Computed values

r2SCAN+rVV10 predicts that an N atom (bonded to 2 C and Ta) of intact adsorbed Ta(NtBu)(NEt2)3 on clean Ru(0001) (surface coverage 0.63 nm⁻²) has a length of the shortest nitrogen–carbon bond of 1.46 angstrom, a N-C bond length (max) of 1.47 angstrom, a nitrogen–tantalum bond length of 2.03 angstrom and a Δz above the uppermost heavy atom of the adsorbate-free surface of 3.7 angstrom. r2SCAN+rVV10 predicts that an N atom (bonded to 2 C and Si) of intact adsorbed SiH3(NiPr2) on clean anatase TiO$_2$(101) surface (surface coverage 0.86 nm⁻²) has a length of the shortest nitrogen–carbon bond of 1.47 angstrom, a N-C bond length (max) of 1.48 angstrom, a nitrogen–silicon bond length of 1.70 angstrom and a Δz above the uppermost heavy atom of the adsorbate-free surface of 3.3 angstrom.